r²SCAN+rVV10 gives Ba2YAlTe5 (Cmc21) an enthalpy of formation of -1.60 eV atom⁻¹.
r²SCAN+rVV10 gives magnesium monoxide (MgO) an enthalpy of formation of -3.05 eV atom⁻¹. Measurements on it find a formation enthalpy of -3.1188 eV/atom (periclase).